Computed values

| Crystal | Symmetry | System | Theory | Mean nearest-neighbour (NN) spacing [Å] | Distance between the top and bottom atomic planes of the slab [Å] | Minimum distance between any two atoms [Å] |
|---|---|---|---|---|---|---|
| (001) FeLa3C3 surface | Cmcm | 8.2 Å film | DFT (PBEsol) | 2.103 | 5.432 | 1.761 |
| (010) InWO4 surface | Cmmm | 10.5 Å film | r2SCAN meta-GGA | 1.987 | 9.671 | 1.906 |
| (100) CuPt2Hf surface | Pmmn | 9.1 Å film | r2SCAN meta-GGA | 2.658 | 7.469 | 2.613 |
| (010) NaO3 surface | Imm2 | 10.8 Å film | r2SCAN meta-GGA | 1.581 | 10.31 | 1.311 |